DFT results

Task: estimate the r2SCAN on HSE06 geometries result for Mg on Zr's site next to Ta on Zr's site in monoclinic ZrO2 [P21/c] (charge -2, spin 1/2, about C1 symmetry, nucleus: Zr with 7 O at 2.06 to 2.28 Å, 3.45 Å from the atom with the most spin) (remark: hardly checked against measurements for such a metal; the isotropic part is numerically unsure by about 3 MHz; the isotropic part lacks core polarization; in a test radical the isotropic part was over 25% off the all-electron value).
Answer: ⁹¹Zr isotropic hyperfine coupling constant -9.77 MHz

Q: What does DD-PBE0 on HSE06 geometries give for C on the O site complexed with F on the O site (C(O)–F(O)) in HfZrO4 [Pc, #7] (polar orthorhombic phase, Hf and Zr in alternate (001) planes, charge -2, spin 1/2, on the O site with 1 Hf and 2 Zr at a mean 2.11 Å and the O site with 2 Hf and 2 Zr at a mean 2.19 Å, about C1 symmetry, nucleus: Zr with 7 O at 2.08 to 2.22 Å, 3.31 Å from the atom with the most spin) (remark: hardly checked against measurements for such a metal; much of the isotropic part may be the PAW potential's error; the isotropic part is numerically unsure by about 3 MHz; the orbital term is left out, and may be large; the isotropic part lacks core polarization)?
A: The ⁹¹Zr isotropic hyperfine coupling constant is 25.9 MHz.